crystal & space group & method & remark & energy of mixing from Si2C3 and Ge2C3 in the C2/m structure [meV/atom] \\
\hline
SiGeC3 & Cm & r²SCAN & doubtful: the cell and its end members may not have kept one structure & 4.498 \\